First-principles data

[LAK] Zn₂NBr, 2D slab: valence band maximum below the vacuum level = 4.40 eV
[HSE06@PBE] Bi₃SbTe₆, 2D slab: valence band maximum below the vacuum level = 5.53 eV
[DFT-LDA] MoSSe, 2D slab (remark: doubtful): valence band maximum below the vacuum level = 6.24 eV
[PBE0@PBE] Bi₃SbSe₆, 2D slab, -1% in-plane uniaxial strain perpendicular to the shortest lattice vector: valence band maximum below the vacuum level = 6.40 eV
[HSE06@PBE] SnGeS₄, 2D slab: valence band maximum below the vacuum level = 7.03 eV
[r2SCAN meta-GGA] H₄MgCdO₄, 2D slab: valence band maximum below the vacuum level = 4.43 eV
[DFT (PBEsol)] BiInSe₂Te, 2D slab (remark: doubtful): valence band maximum below the vacuum level = 5.72 eV
[r2SCAN meta-GGA] SnSSe, 2D slab (remark: doubtful): valence band maximum below the vacuum level = 6.69 eV
[HSE06@PBE] Hf₂ZrS₆, 2D slab, biaxial strain ε∥ = +1%: valence band maximum below the vacuum level = 6.95 eV
[r2SCAN meta-GGA] HfSSe, 2D slab: valence band maximum below the vacuum level = 5.94 eV
[DFT-LDA] In2TeSe, sheet (remark: doubtful): valence band maximum below the vacuum level = 5.44 eV
[DFT (PBE)] HgSnBr₆, 2D slab: valence band maximum below the vacuum level = 7.07 eV
[DFT-LDA] GeSe (germanium(II) selenide), 2D slab, biaxial strain ε∥ = +1.5%: valence band maximum below the vacuum level = 4.66 eV
[r2SCAN meta-GGA] AlSe (aluminium monoselenide), 2D slab: valence band maximum below the vacuum level = 5.32 eV
[PBEsol+D3(BJ)] InGaS2, sheet (remark: doubtful): valence band maximum below the vacuum level = 6.22 eV
[DFT (PBEsol)] In₅GaSe₆, 2D slab, biaxial strain ε∥ = +1% (remark: doubtful): valence band maximum below the vacuum level = 5.88 eV
[DFT-LDA] HfSe2, sheet: valence band maximum below the vacuum level = 5.58 eV
[WC] GaTe (gallium monotelluride), 2D slab, +1.5% in-plane uniaxial strain perpendicular to the shortest lattice vector: valence band maximum below the vacuum level = 5.25 eV
[PBE+U] HfTiAs2Br2, sheet, +2% biaxial strain in its plane (remark: doubtful): valence band maximum below the vacuum level = 5.23 eV
[MS2] PtS₂ (platinum disulphide), 2D slab: valence band maximum below the vacuum level = 6.59 eV
[r2SCAN meta-GGA] VS₂ (vanadium(IV) sulfide), 2D slab: valence band maximum below the vacuum level = 6.26 eV
[DFT-LDA] CrGaBr6, sheet: valence band maximum below the vacuum level = 6.65 eV
[r2SCAN meta-GGA] In₆TeSSe₄, 2D slab, +1.6% in-plane uniaxial strain perpendicular to the shortest lattice vector (remark: doubtful): valence band maximum below the vacuum level = 6.05 eV
[HSEsol] ZrSSe, 2D slab (remark: doubtful): valence band maximum below the vacuum level = 6.26 eV